Computed values

Al3 Ge2 Ni1 Sr3 [P-62m, no. 189], substitutional tin impurity at the aluminum site (SnAl), Sn doping level: 16.7% | LDA (VWN) | DOS near EF (about ±0.4 eV) 0.413 states/eV per atom
Al1 Ga3 Ni3 Pd1 [R3, no. 146], neutral palladium on the aluminum site (PdAl), pure-element reservoirs, 32-atom supercell | PBEsol | energy of formation 1.65 eV